We ran HSE06 ΔSCF on r²SCAN+rVV10 geometries on a surface Zn atom (bonded to 3 O, and to C of the adsorbate; 1.0 Å below the adsorbate-free surface's top heavy atom) beside reacted AlEt3 (split into C4H10Al (on O) and C2H5 (on Zn)) on hydroxylated wurtzite ZnO(0001), with 5.6 bridging OH per nm² (coverage 0.92 per nm²) (remark: its lab check passed, but had no case like this; the slab has an unscreened polarization field; the slab's own field lowers the top's lines by roughly 0.2 eV against the substrate's; its calibration, in a metal, may not carry over; other products may be lower) and found that its core-level Zn 2p3/2 binding energy (from the vacuum level of the adsorbate-free surface, calibrated to one measured line) is 1023.70 eV.